First-principles data

| crystal | space group | case | functional | remark | formation energy [eV] |
|---|---|---|---|---|---|
| tetragonal Ti9ZnIn2 | P4/mmm, #123 | neutral interstitial oxygen atom (O_i), 24-atom cell, from the pure elements | r²SCAN | - | -5.95 |
| Hf3TiS5Se3 | - | neutral missing hafnium atom (VHf) (site 2 of 3) in a sheet, 36-atom cell, from the pure elements | r²SCAN | doubtful | 7.71 |
| triclinic Cd4Hg2S3Te3 | P1, #1 | neutral tellurium antisite on the cadmium site (TeCd) (site 2 of 4), 24-atom cell, from the pure elements | GGA-PBEsol | - | 2.37 |
| monoclinic K2WO3S | C2/m, #12 | neutral missing oxygen atom (VO) (2-fold site), 28-atom cell, from the pure elements | r²SCAN+rVV10 | doubtful: it includes the strain energy of another functional's geometry | 5.26 |
| MgScCu2Ga2 | P-3m1 | neutral Mg vacancy, 36-atom cell, from the pure elements | GGA-PBEsol | - | 2.04 |
| triclinic ordered GeS0.375Se0.625 | P1, #1 | neutral missing sulfur atom (VS) (site 1 of 2), 32-atom cell, from the pure elements | r²SCAN | doubtful: it includes the strain energy of another functional's geometry | 2.42 |
| tetragonal ScTi2Al4 | I4/mmm, #139 | neutral missing titanium atom (VTi), 28-atom cell, from the pure elements | r²SCAN | - | 2.48 |
| monoclinic HfPTe | C2/m, #12 | neutral interstitial phosphorus (P_i), 30-atom cell, from the pure elements | r²SCAN+SOC | doubtful: it includes the strain energy of another functional's geometry | 3.14 |
| hexagonal ScAgGa | P-6m2, #187 | neutral missing scandium atom (VSc), 36-atom cell, from the pure elements | GGA-PBEsol | - | 2.58 |
| rhombohedral HfSeH2 | R-3m, #166 | neutral missing hydrogen atom (VH) (10-fold site), 32-atom cell, from the pure elements | r²SCAN+rVV10 | - | 0.72 |
| hexagonal PdAg3 | P6_3/mmc, #194 | neutral palladium antisite on the silver site (PdAg), 24-atom cell, Pd-rich | r²SCAN | - | -0.05 |
| rhombohedral Y2CS | R-3m, #166 | neutral interstitial sulfur (S_i), 28-atom cell, from the pure elements | HSE | doubtful: it includes the strain energy of another functional's geometry | 1.34 |
| cubic TaIrCo4 | F-43m, #216 | neutral missing tantalum atom (VTa), 24-atom cell, from the pure elements | PET-OMat-S (machine-learned potential) | - | 4.14 |
| Hf4SSe6Te | P3m1 | neutral Hf vacancy (site 2 of 4), 36-atom cell, from the pure elements | MACE-MPA-0 (machine-learned potential) | doubtful: it includes the strain energy of another functional's geometry | 7.41 |
| orthorhombic Na3Sr2CaSb2Bi | Amm2, #38 | neutral missing sodium atom (VNa) (site 2 of 2), 36-atom cell, from the pure elements | HSE | doubtful: it includes the strain energy of another functional's geometry | 1.59 |
| Ag15In4Sn | P4/mmm | neutral In vacancy (site 2 of 2), 40-atom cell, from the pure elements | GGA-PBEsol | - | 1.06 |
| hexagonal La3Y2Sn3 | P6_3/mcm, #193 | neutral interstitial yttrium (Y_i), 32-atom cell, from the pure elements | GGA-PBEsol | - | 1.01 |
| tetragonal VTaO4 | I4_1md, #109 | neutral missing oxygen atom (Va_O) (next to 2 Ta and 1 V), 36-atom cell, from the pure elements | HSE | doubtful: it includes the strain energy of another functional's geometry | 6.56 |
| rhombohedral Sr4SnO6 | R-3c, #167 | neutral interstitial strontium (Sr_i), 44-atom cell, from the pure elements | r²SCAN+rVV10 | doubtful: it includes the strain energy of another functional's geometry | 3.78 |
| tetragonal ScIrCoB2 | I-4m2, #119 | neutral missing boron atom (VB), 25-atom cell, from the pure elements | r²SCAN+rVV10 | - | 2.64 |
| monoclinic InAl5P2As4 | Pm, #6 | neutral missing arsenic atom (VAs) (site 3 of 4), 24-atom cell, from the pure elements | SevenNet-l3i5 (machine-learned potential) | - | 2.78 |
| monoclinic Mg3Zn4O7 | C2/m, #12 | neutral magnesium antisite on the zinc site (MgZn) (site 1 of 2), 42-atom cell, from the pure elements | mBEEF | doubtful: it includes the strain energy of another functional's geometry | -3.13 |
| monoclinic In2Ga2Al3As7 | Cm, #8 | neutral gallium antisite on the aluminum site (GaAl) (site 3 of 3), 56-atom cell, from the pure elements | vdW-DF3-opt1 | doubtful: it includes the strain energy of another functional's geometry | 0.42 |
| La4PtPd3 | Pmm2 | neutral La vacancy (next to 3 Pd and 4 Pt), 32-atom cell, from the pure elements | HSE | doubtful: it includes the strain energy of another functional's geometry | 2.94 |